DFT results

crystal & method & remark & result \\
\hline
interface of AlSb with In$_{x}$Ga$_{1-x}$Sb (x = 0.4375), pseudomorphic on AlSb(001) & HSE06+SOC & - & CBM of In$_{0.4375}$Ga$_{0.5625}$Sb relative to AlSb -0.674 eV; VBM of AlSb relative to In$_{0.4375}$Ga$_{0.5625}$Sb -0.569 eV; computed band gap E$_{g}$ of AlSb 1.543 eV; computed band gap E$_{g}$ of In$_{0.4375}$Ga$_{0.5625}$Sb 0.300 eV \\
interface of In$_{x}$Ga$_{1-x}$As (x = 0.625) with In$_{x}$Ga$_{1-x}$As (x = 0.4375), pseudomorphic on InP(001) & HSE06+SOC & - & CBM of In$_{0.4375}$Ga$_{0.5625}$As relative to In$_{0.625}$Ga$_{0.375}$As 0.081 eV; VBM of In$_{0.625}$Ga$_{0.375}$As relative to In$_{0.4375}$Ga$_{0.5625}$As 0.010 eV; computed band gap E$_{g}$ of In$_{0.625}$Ga$_{0.375}$As 0.536 eV; computed band gap E$_{g}$ of In$_{0.4375}$Ga$_{0.5625}$As 0.627 eV \\
AlAs0.375P0.625/GaAs0.3125P0.6875 on GaAs(001) & HSE06+SOC & - & CBM of GaAs$_{0.3125}$P$_{0.6875}$ relative to AlAs$_{0.375}$P$_{0.625}$ 0.351 eV; VBM of AlAs$_{0.375}$P$_{0.625}$ relative to GaAs$_{0.3125}$P$_{0.6875}$ -0.590 eV; computed band gap E$_{g}$ of AlAs$_{0.375}$P$_{0.625}$ 1.895 eV; computed band gap E$_{g}$ of GaAs$_{0.3125}$P$_{0.6875}$ 1.656 eV \\
interface of Si$_{0.75}$Ge$_{0.15625}$Sn$_{0.09375}$ with Si, pseudomorphic on Si(001) & HSE06+SOC & - & CBM of Si relative to Si$_{0.75}$Ge$_{0.15625}$Sn$_{0.09375}$ -0.017 eV; VBM of Si$_{0.75}$Ge$_{0.15625}$Sn$_{0.09375}$ relative to Si 0.543 eV; computed band gap E$_{g}$ of Si$_{0.75}$Ge$_{0.15625}$Sn$_{0.09375}$ 0.597 eV; computed band gap E$_{g}$ of Si 1.123 eV \\
Zn0.9375Mg0.0625S0.0625Se0.9375/ZnS0.3125Se0.1875Te0.5 on GaAs(001) & HSE06+SOC & - & CBM of ZnS$_{0.3125}$Se$_{0.1875}$Te$_{0.5}$ relative to Zn$_{0.9375}$Mg$_{0.0625}$S$_{0.0625}$Se$_{0.9375}$ 0.359 eV; VBM of Zn$_{0.9375}$Mg$_{0.0625}$S$_{0.0625}$Se$_{0.9375}$ relative to ZnS$_{0.3125}$Se$_{0.1875}$Te$_{0.5}$ -0.701 eV; computed band gap E$_{g}$ of Zn$_{0.9375}$Mg$_{0.0625}$S$_{0.0625}$Se$_{0.9375}$ 2.402 eV; computed band gap E$_{g}$ of ZnS$_{0.3125}$Se$_{0.1875}$Te$_{0.5}$ 2.060 eV \\
LaGa0.75In0.25O3/K0.5Ag0.5NbO3 on K0.5Ag0.5NbO3(001) & a dielectric-dependent hybrid+SOC & this method failed a lab check: barrier for electrons & CBM of K$_{0.5}$Ag$_{0.5}$NbO$_{3}$ relative to LaGa$_{0.75}$In$_{0.25}$O$_{3}$ -2.353 eV \\
Al0.125Ga0.875P/In0.0625Ga0.9375P on GaP(001) & HSE06+SOC & - & CBM of In$_{0.0625}$Ga$_{0.9375}$P relative to Al$_{0.125}$Ga$_{0.875}$P 0.041 eV; VBM of Al$_{0.125}$Ga$_{0.875}$P relative to In$_{0.0625}$Ga$_{0.9375}$P -0.111 eV; computed band gap E$_{g}$ of Al$_{0.125}$Ga$_{0.875}$P 2.230 eV; computed band gap E$_{g}$ of In$_{0.0625}$Ga$_{0.9375}$P 2.161 eV \\
interface of β-(Al$_{x}$Ga$_{1-x}$)$_{2}$O$_{3}$ (x = 0.375) with β-(Al$_{x}$Ga$_{1-x}$)$_{2}$O$_{3}$ (x = 0.625), pseudomorphic on β-Al$_{1.25}$Ga$_{0.75}$O$_{3}$(001) & a dielectric-dependent hybrid+SOC & - & CBM of β-Al$_{1.25}$Ga$_{0.75}$O$_{3}$ relative to β-Al$_{0.75}$Ga$_{1.25}$O$_{3}$ 0.506 eV; computed band gap E$_{g}$ of β-Al$_{0.75}$Ga$_{1.25}$O$_{3}$ 6.058 eV; computed band gap E$_{g}$ of β-Al$_{1.25}$Ga$_{0.75}$O$_{3}$ 6.701 eV \\
interface of AlAs$_{1-x}$Sb$_{x}$ (x = 0.0625) with GaAs$_{1-x}$Sb$_{x}$ (x = 0.1875), pseudomorphic on GaAs(001) & HSE06+SOC & - & CBM of GaAs$_{0.8125}$Sb$_{0.1875}$ relative to AlAs$_{0.9375}$Sb$_{0.0625}$ -0.055 eV; VBM of AlAs$_{0.9375}$Sb$_{0.0625}$ relative to GaAs$_{0.8125}$Sb$_{0.1875}$ -0.734 eV; computed band gap E$_{g}$ of AlAs$_{0.9375}$Sb$_{0.0625}$ 1.778 eV; computed band gap E$_{g}$ of GaAs$_{0.8125}$Sb$_{0.1875}$ 0.989 eV \\
In0.0625Al0.9375P/Al0.3125Ga0.6875P0.625Sb0.375 on GaAs(001) & HSE06+SOC & - & CBM of Al$_{0.3125}$Ga$_{0.6875}$P$_{0.625}$Sb$_{0.375}$ relative to In$_{0.0625}$Al$_{0.9375}$P 0.541 eV; VBM of In$_{0.0625}$Al$_{0.9375}$P relative to Al$_{0.3125}$Ga$_{0.6875}$P$_{0.625}$Sb$_{0.375}$ -1.045 eV; computed band gap E$_{g}$ of In$_{0.0625}$Al$_{0.9375}$P 1.919 eV; computed band gap E$_{g}$ of Al$_{0.3125}$Ga$_{0.6875}$P$_{0.625}$Sb$_{0.375}$ 1.415 eV \\
interface of Hg$_{0.3125}$Mg$_{0.6875}$S$_{0.5625}$Te$_{0.4375}$ with ZnTe, pseudomorphic on ZnTe(001) & HSE06+SOC & - & CBM of ZnTe relative to Hg$_{0.3125}$Mg$_{0.6875}$S$_{0.5625}$Te$_{0.4375}$ 1.010 eV; VBM of Hg$_{0.3125}$Mg$_{0.6875}$S$_{0.5625}$Te$_{0.4375}$ relative to ZnTe -0.705 eV; computed band gap E$_{g}$ of Hg$_{0.3125}$Mg$_{0.6875}$S$_{0.5625}$Te$_{0.4375}$ 1.683 eV; computed band gap E$_{g}$ of ZnTe 1.989 eV \\
interface of In$_{0.875}$Ga$_{0.125}$As$_{0.375}$P$_{0.625}$ with In$_{x}$Al$_{1-x}$As (x = 0.5625), pseudomorphic on InP(001) & HSE06+SOC & - & CBM of In$_{0.5625}$Al$_{0.4375}$As relative to In$_{0.875}$Ga$_{0.125}$As$_{0.375}$P$_{0.625}$ 0.319 eV; VBM of In$_{0.875}$Ga$_{0.125}$As$_{0.375}$P$_{0.625}$ relative to In$_{0.5625}$Al$_{0.4375}$As -0.011 eV; computed band gap E$_{g}$ of In$_{0.875}$Ga$_{0.125}$As$_{0.375}$P$_{0.625}$ 0.985 eV; computed band gap E$_{g}$ of In$_{0.5625}$Al$_{0.4375}$As 1.293 eV \\